Formula, Symmetry, Case, Method, Remark, Result
AlAs, "F-43m, #216", "sheared along [1-10] on (110), cell otherwise free to relax", r2SCAN, on a coarse k-mesh that may miss the band edges, energy gap Eg at the strain of maximum r2SCAN stress 0.00 eV
AlN, "P6_3mc, #186", "ordered alloy with tellurium at a site fraction x = 1/8 on the nitrogen sublattice, WZ structure, P3m1 Al8N7Te cell, charge state q = 0, tension ∥ [0001], other σij = 0", HSE06 on r2SCAN geometries, the structure may change to another form before the highest stress; on a coarse k-mesh that may miss the band edges, "band gap at the r2SCAN peak stress (highest occupied to lowest unoccupied level, zero if the solute adds carriers) 0.46 eV"
BP, "F-43m, #216", "(111) cleavage, interlayer spacing 1.96 Å at the cut, B termination on one face and P on the other", r2SCAN, on a k-mesh that may miss the band edges, computed Eg with the two halves rigidly pulled apart by 0.15 Å 1.39 eV; computed Eg with the two halves rigidly pulled apart by 0.3 Å 1.36 eV; computed Eg with the two halves rigidly pulled apart by 0.45 Å 1.31 eV; computed Eg with the two halves rigidly pulled apart by 0.53 Å 1.28 eV; computed Eg with the two halves rigidly pulled apart by 0.6 Å 1.24 eV; computed Eg with the two halves rigidly pulled apart by 0.8 Å 1.09 eV
SrO, "Fm-3m, #225", "(110) cleavage, separated between two adjacent mixed Sr–O layers, originally 1.82 Å apart", r2SCAN, on a k-mesh that may miss the band edges, computed Eg with the two halves rigidly pulled apart by 1.05 Å 3.22 eV; computed Eg with the two halves rigidly pulled apart by 1.4 Å 2.82 eV; computed Eg with the two halves rigidly pulled apart by 1.9 Å 2.35 eV; computed Eg with the two halves rigidly pulled apart by 2.6 Å 1.93 eV; computed Eg with the two halves rigidly pulled apart by 3.6 Å 1.69 eV
Ge, "Fd-3m, #227", "ordered alloy with sulfur at a site fraction x = 1/16 on the germanium sublattice, F-43m Ge15S cell, zero net charge, (111)[11-2] shear deformation with all other strains free to relax", HSE06 on r2SCAN geometries, on a coarse k-mesh that may miss the band edges, "band gap at the r2SCAN peak stress (highest occupied to lowest unoccupied level, zero if the solute adds carriers) 0.00 eV"
ZnS, "F-43m, #216", "stretched along [100], otherwise unconstrained", r2SCAN, on a k-mesh that may miss the band edges; past the first instability in r2SCAN, computed E_gap (tensile strain = 32.5%) 0.37 eV; computed E_gap (tensile strain = 35%) 0.00 eV; computed E_gap (tensile strain = 37.5%) 0.00 eV; computed E_gap (tensile strain = 40%) 0.00 eV; computed E_gap (tensile strain = 42.5%) 0.00 eV; computed E_gap (tensile strain = 45%) 0.00 eV